Computed values

With r²SCAN, we obtain for the O_{i}–C_{Si} pair in low quartz (SiO2) (charge 0, atom: C with 4 O at 1.38 to 1.41 Å, part of the defect) a Bader charge of C (ground state) of 2.28 e.

Calculations on the first TS of the aqueous Ga(OH)2(H2O)-NH2 + H3PO4 reaction (Ga-N bond breaking, cluster model of GaN) (3 further explicit waters, etchant at 1 mol/L, a path on which the metal first binds the new group; at this point: Ga-O forms and 2 H transfers) with B3LYP-D4/C-PCM yield a Ga-N distance (bond to the leaving group) of 2.031 Å, a magnitude of the imaginary frequency of 89 cm-1, a Ga-O distance (forming bond) of 2.636 Å and an angle between the forming bond and the bond to the leaving group of 175 degrees.

Calculations on an isolated neutral Mg–Si atom pair (lowest electronic state found, relative to the separated-atom limit) with scalar-relativistic MP2 (remark: not checked against measurements) yield an interaction energy (0.8 Å apart) of 103.8 eV, an interaction energy (0.9 Å apart) of 67.23 eV, an interaction energy (1 Å apart) of 45.76 eV, an interaction energy (1.1 Å apart) of 32.43 eV, an interaction energy (1.2 Å apart) of 23.64 eV and an interaction energy (1.3 Å apart) of 17.49 eV.

Calculations on a Ga atom (bonded to 4 O and 1 H; to 4 O without the defect; 1.95 Å from the defect) at interstitial H (charge -1; as H on metal; nearest metals In at 1.9 Å, Ga at 2.0 Å, Zn at 2.6 Å, Ga at 3.1 Å and Zn at 3.4 Å) in amorphous-phase InGaZnO4 with HSE06 on r2SCAN geometries (remark: such values missed their lab check; a learned potential made the glass; usually not the lowest form at this charge) yield a quadrupole coupling C_Q of ⁷¹Ga of 12.4 MHz.

Calculations on the point defect Hg_{Ga} in beta-Ga2O3 (gallium site having 6 oxygen neighbours, mean distance 2.00 Å, excess of spin-up over spin-down worth 1 μB at charge 0 and 0 μB at charge -1) with HSE (remark: such energies were too low in their lab check) yield a vertical emission energy if radiative (electron capture at charge 0) of 1.53 eV and a vertical photoionization energy (electron release from charge -1) of 3.50 eV.

With r2SCAN+rVV10//rev-vdW-DF2, we obtain for SiClI3 surface species on a TaSi2(10-12) slab with silicon termination (remark: the same calculation in rev-vdW-DF2 missed its lab check on binding energies) a harmonic free energy of adsorption at 10 Pa (200 °C) of 0.65 eV, a harmonic free energy of adsorption at 10 Pa (300 °C) of 0.92 eV and a harmonic free energy of adsorption at 10 Pa (400 °C) of 1.18 eV.

With r2SCAN+rVV10, we obtain for hydroxylated rutile SnO2(110), with 4.7 terminal OH and 4.7 bridging OH per nm², after adsorbing 4.7 HCl per nm² (1.29 nm^2 surface supercell) (remark: sensitive to the slab's thickness) a highest occupied level of the slab's upper half (relative to vacuum) of -7.78 eV and a lowest unoccupied level of the slab's upper half (relative to vacuum) of -5.83 eV.

With PBEsol on rescaled r2SCAN geometries, we obtain for H at a vacancy trap on the Mo sublattice of MoN in Pnma (Mo vacancy creation plus H insertion beside 1 N, chemical potentials set by H2 gas and pure molybdenum) (remark: not checked against measurements; the defect's cell may have distorted, which slightly raises its energy) a solution energy (without zero-point energy) of 1.77 eV and a solution energy (with zero-point energy from r2SCAN) of 1.94 eV.

Calculations on the dissociative attachment of a free electron to GaCl2(OSiH3) (gas phase, products GaCl(OSiH3)⁻ and Cl) with ωB97M-V//ωB97X-D3(BJ) (remark: not checked against measurements) yield a thermochemical threshold energy at 0 K of 1.12 eV.

With transition-state theory on r2SCAN+rVV10, we obtain for the reaction Si-F + HCl → Si-Cl + HF of one molecule with one Si-F bond in fluorosilicate glass (SiOF) with 7% F (modelled as Si36F8O68) (at one 1.58 Å bond picked for a low product, with the attacked Si bonded to 1 F and 3 O, and the leaving F to 1 Si) (remark: not checked against measurements; the glass is a bond-switching model; may be several orders of magnitude too high; no tunnelling or back reaction) a log10 of the rate constant in s⁻¹ (once the molecule is beside the bond, 25 °C) of -19.3 and a log10 of the rate per bond in s⁻¹ (in equilibrium with the gas at 1 bar, 25 °C) of -19.6.

With GGA-PBEsol, we obtain for B20-structured CoSi(001) / TiN(111) (N-terminated) coincidence interface containing interstitial O (one solute per 1.15 nm² of interface, lattice-matched at 6:15 surface cells with a 0° twist, mismatch strain of 1.5% and -2.4% taken up by TiN) (remark: the same calculation in r2SCAN missed its lab check; an idealized interface, with no sites tried inside the TiN; the interface was relaxed in a higher electronic state) a Rice-Wang change in the work of separation per solute atom (negative if embrittling) (solute on the TiN fracture surface) of 1.57 eV.

With r2SCAN+rVV10, we obtain for zinc blende GaN with Mg on 12.5% of the cation sites and Zr on 12.5% of the cation sites (stress-free, one quasi-random Ga36Mg6Zr6N48 cell) an effective coordination number of Ga of 4.0, a mean bond length of Ga of 1.955 Å, an effective coordination number of Zr of 4.0, a mean bond length of Zr of 2.057 Å, an effective coordination number of Mg of 4.0 and a mean bond length of Mg of 2.056 Å.

With LAK, we obtain for interstitial H in a stack of amorphous Al2O3 between W(110) electrodes with 6.2 more O per nm² (3.8 Å inside the electrode from interface 1, 8.8×10¹³ per cm²) (remark: one site in one model; unstable Bader basins) a Bader charge of the H atom of -0.66 e.

Calculations on the reaction Rh(acac)(CO)2* + H* → Rh(CO)2* + Hacac* on Rh(211) (Hacac: acetylacetone (enol), acac: acetylacetonate) with rev-vdW-DF2 (remark: this method puts whole depositions too far uphill) yield a reaction energy (each species adsorbed separately) of -0.04 eV.

With r2SCAN+rVV10, we obtain for an N atom (in C4H10N; bonded to 2 C, and to Si of the surface) of reacted SiH3(NEt2) (split into SiH3 (on Si) and C4H10N (on Si)) on clean (100) surface of silicon with p(2×2) ordering of buckled dimers (surface coverage 0.85 nm⁻²) (remark: other products may be lower) a bond length N-C of 1.46 Å, a bond length N-Si (to the surface) of 1.72 Å and a height above the adsorbate-free surface's top heavy atom of 1.3 Å.

Calculations on the gas-phase protolysis MoF6 + N2H4 → Mo(NH2NH)F5 + HF with ωB97M-V//ωB97X-D3(BJ) (remark: this method missed its lab check on activation energies) yield an activation enthalpy at 298 K (from separated reactants, singlet path) of 29.1 kJ/mol.

Calculations on bis(ethylcyclopentadienyl)ruthenium adsorbed on a full inhibitor layer of butylphosphonic acid (bound by BuPO3H2 + OH* → PC4H10O3* + H2O; 5.4 per nm²), less one molecule per cell, on a-Al2O3 (7.2 OH/nm²) (1.11 nm² slab cell, gas phase at 10 Pa) with transition-state theory on HSE06-D3(BJ)//r2SCAN+rVV10 (remark: not checked against measurements; one patch of a glass that a learned potential made; the reference layer relaxed to a lower form; the slab has a lower form; with estimated vibrations) yield a log10 of the equilibrium fractional coverage by the intact molecule, ignoring reactions (250 °C) of -7.4.

Calculations on C10H14N2O8²⁻ in water (singlet, protonated at amine N ×2; ligand, in any protonation state: ethylenediaminetetraacetate) with ωB97M-V/SMD//B3LYP-D4 with no outer waters yield an intrinsic atomic orbital charge on the most negative donor atom of -0.76 e and an intrinsic atomic orbital charge on the most positive H of 0.339 e.

With ωB97M-V/C-PCM//B3LYP-D4, we obtain for the attack of H3PO4(aq) that breaks the Si–N bond of Si(NH2)2F-NHSiH3 (a cluster representing silicon nitride) (1 further explicit water, etchant at 1 mol/L, associative path) (remark: this method missed its lab check; probably overstates the barrier, as another protonated group would leave first; ωB97M-V's Si-N barriers are far below those from measured etch rates) a Gibbs energy barrier at 25 °C (largest rise from the reactants or any minimum reached first) of 31.8 kJ/mol and a log10 of the Eyring rate per bond in s⁻¹ (25 °C, 1 mol/L of etchant) of 7.2.

Calculations on CaZrO3 perovskite ((001)-oriented film under -3% biaxial strain, space group P21/m, pseudocubic axes with a ≤ b, single domain, 0 K, constant strain) with LDA (remark: not checked against measurements) yield a permittivity between fields of ±1 MV/cm (normal to the film) of 37.7, a polarization induced by 1 MV/cm (normal to the film) of 3.25 μC/cm² and an energy density stored at 1 MV/cm (normal to the film) of 1.61 J/cm³.

With rev-vdW-DF2, we obtain for 2L H-MoTe2 (parallel, AbA BcB → AbA CaC sliding) (biaxially strained by -1%, stacking written from the bottom layer up, anion sites capitalized) (remark: not checked against measurements; sensitive to the choice of valence shells) an energy of a shear domain wall (Frenkel-Kontorova model) of 0.929 eV/nm, an energy of a tensile domain wall (Frenkel-Kontorova model) of 1.482 eV/nm and a width of a tensile domain wall (Frenkel-Kontorova model) of 5.48 nm.

Calculations on the aqueous cleavage of the Si-N bond of SiF3-NHSiH3 (a cluster model of silicon nitride) by F⁻ (3 further explicit waters, etchant at 1 mol/L, an alternative to the lowest path found, associative path) with r2SCAN-D4/SMD//B3LYP-D4 (remark: this method missed its lab check; ωB97M-V's Si-N barriers are far below those from measured etch rates) yield a Gibbs energy barrier at 25 °C (largest rise from the reactants or any minimum reached first) of 54.1 kJ/mol.

Calculations on a C atom (bonded to 3 H and C; one of 3 alike) of intact adsorbed GaEt3 on non-crystalline Si3N4 functionalized with NH2 at 4.3 groups/nm² and NH at 4.3 groups/nm² (surface coverage 0.86 nm⁻²) with HSE06 ΔSCF on r2SCAN+rVV10 geometries (remark: not checked against measurements; one small patch, and a learned potential made the glass; the surface is metastable, as it has a lower form) yield a core-level C 1s binding-energy shift (relative to C bonded to 3 H and C in gaseous GaEt3) of -1.68 eV.

With RPBE ΔSCF on r2SCAN+rVV10 geometries, we obtain for a Mo atom (bonded to O and 4 Cl, and to Si and Ni of the surface) of intact adsorbed MoOCl4 on bare NiSi(010), in the setting Pnma, whose b is the shortest axis (coverage 0.89 per nm²) (remark: not checked against measurements; the thin slab distorts; the surface is metastable, as it has a lower form; at best metastable, as a reacted form is lower; less sure for a transition metal in a compound) a core-level Mo 3d5/2 binding-energy shift (relative to Mo bonded to O and 4 Cl in gaseous MoOCl4, after adding the adsorbate-free surface's work function) of -6.22 eV.

With PBEsol + Landauer transport, we obtain for H at the (11-24)[1-100] symmetric tilt grain boundary in hcp Ru (interstitial, 3.1 solute atoms per nm²) (remark: the same calculation in r2SCAN missed its lab check on pure metals' clean boundaries; may not be converged) a specific resistance added to the clean boundary's of -0.032 fΩ m², a specific resistance of 0.709 fΩ m², a mean electron reflection probability of 55.4 % and a Landauer conductance per area of 0.7814 ×10¹⁵ S/m².

With r2SCAN+rVV10, we obtain for yttrium-doped tetragonal ZrO2 (space group P42/nmc) with Y on 6.25% of its cation sites and compensating vacancies on 1.56% of its O sites (polar-phase (111) in-plane lattice, ε_∥ = +1%, this phase in its lowest-energy epitaxial orientation, single quasirandom Zr30Y2O63 supercell) an effective coordination number of Y of 7.6, a mean bond length of Y of 2.321 Å, an effective coordination number of Zr of 6.5, a mean bond length of Zr of 2.154 Å, an effective coordination number of O of 3.3 and a mean bond length of O of 2.162 Å.

With LDA, we obtain for antipolar orthorhombic (Pbca) HfO2 with Y on 12.5% of the cation sites and compensating vacancies on 3.12% of the O sites (stress-free, one quasi-random Hf28Y4O62 cell) (remark: not checked against measurements) a computed band gap (counting any defect levels) of 3.8 eV.

Calculations on a free-standing rutile (P42/mnm) GeO2(001) slab with 10 cation layers (pristine surface) with r2SCAN+rVV10 (remark: this method missed its lab check) yield a change from the bulk in the spacing between cation layers 1 and 2 (counted from the surface, mean of both faces) of -26.9 %, a change from the bulk in the spacing between cation layers 2 and 3 (counted from the surface, mean of both faces) of 17.7 %, a change from the bulk in the spacing between cation layers 3 and 4 (counted from the surface, mean of both faces) of -9.2 %, a change from the bulk in the spacing between cation layers 4 and 5 (counted from the surface, mean of both faces) of 6.4 % and a change from the bulk in the spacing between cation layers 5 and 6 (counted from the surface, mean of both faces) of -5.3 %.

With r2SCAN+rVV10, we obtain for O_Se defect in a free-standing 1T-HfSe2 monolayer (remark: not checked against measurements) a formation energy when neutral (from O2 gas and solid Se) of -2.87 eV.

Calculations on a Hf atom (in ClHHfO; bonded to O and Cl, and to 2 O of the surface) of the adsorbed product of the step (O)2HfCl2* + H2O → (O)2HfCl(OH)* + HCl (earlier: HfCl4 binds at O-H and loses Cl as HCl, then the grafted group loses Cl as HCl to another O-H) on HfO2(-111) (monoclinic, hydroxylated, 2.3 terminal OH nm⁻² + 2.3 bridging OH nm⁻²) (surface coverage 0.76 nm⁻²) with r2SCAN ΔSCF on r2SCAN+rVV10 geometries (remark: not checked against measurements; the product may have lower forms; less sure for a transition metal in a compound) yield a core-level Hf 4f7/2 binding-energy shift (relative to Hf bonded to 4 Cl in gaseous HfCl4) of -2.51 eV, an initial-state part of the Hf 4f7/2 shift (relative to Hf bonded to 4 Cl in gaseous HfCl4) of -1.62 eV and a final-state (screening) part of the Hf 4f7/2 shift (relative to Hf bonded to 4 Cl in gaseous HfCl4) of -0.89 eV.

With DD-RSH-CAM, we obtain for the point defect Na_{i} in alpha-GeSe (remark: this charge state isn't settled) a distance from the Na atom to its nearest neighbour, Se (charge +1) of 2.62 Å and a distance from the Na atom to its nearest neighbour, Se (charge -1) of 2.64 Å.

Calculations on SiBr2N(CH3)2* → N(CH3)2* + SiBr2* on TiSi2(021) (C49, Si-term., a < c < b) with r2SCAN+rVV10//rev-vdW-DF2 (remark: the same calculation in rev-vdW-DF2 missed its lab check) yield an activation barrier from the adsorbed reactant of 0.36 eV.